the gas-phase dissociation ReO2F3⁺ → ReOF3⁺ + O; ωB97M-V//ωB97X-D3(BJ) (remark: not checked against measurements); D(0 K): 2.34 eV
gas-phase dissociation MeC≡CMe⁺ → CH3CCCH2⁺ + H, parent molecule: 2-butyne; ωB97M-V//ωB97X-D3(BJ) (remark: not checked against measurements); D(0 K): 2.40 eV